First-principles data

amorphous indium gallium zinc oxide with an atomic ratio of In:Ga:Zn = 2:3:1, 13 O atoms (those within 4 Å of the defect) at an O vacancy (charge +2; the missing O was bonded to 1 In and 2 Ga; nearest metals Ga at 2.3 Å, Ga at 2.4 Å, In at 2.6 Å, Zn at 2.8 Å and Ga at 3.1 Å) | DFT-r2SCAN (remark: not checked against measurements; a learned potential made the glass; includes a lasting rearrangement of the glass; without the cell's charged background, about 0.2 eV higher per unit of positive charge) | mean initial-state O 1s binding-energy shift (relative to the same atoms without the defect): 0.12 eV